clean RuAl(110) surface after uptake of 1.0 F atoms/nm², 1.00 nm² supercell / r2SCAN+rVV10 (remark: from a provisional projection; r2SCAN+rVV10's magnetism here may be an artefact) / mean ICOHP of the intact back bonds to Ru before the modification (surface Al bonded to 1 F of the added atoms): -1.89 eV / mean ICOHP of the intact back bonds to Ru after the modification (surface Al bonded to 1 F of the added atoms): -1.63 eV
N adsorbed on clean Ru(0001), coverage 11.9 nm⁻², 0.76 nm² supercell / r2SCAN+rVV10 (remark: a rebuilt layer, which a real surface needn't reach; from a provisional projection) / mean ICOHP of the intact back bonds to Ru before the modification (surface Ru bonded to 1 N of the added atoms): -1.52 eV / mean ICOHP of the intact back bonds to Ru after the modification (surface Ru bonded to 1 N of the added atoms): -1.36 eV